DFT results

LuNbSe4 in C2/c; DFT-HSE06; calculated band-gap energy 0.3 eV
Hf2C in R-3m; DFT-r2SCAN; basal-plane ρ_e-ph at 300 K 31.00 μΩ·cm; e-ph resistivity at 300 K (I ∥ c) 52.17 μΩ·cm; e-ph coupling constant 0.709; electronic mean free path at T = 300 K 4.185 nm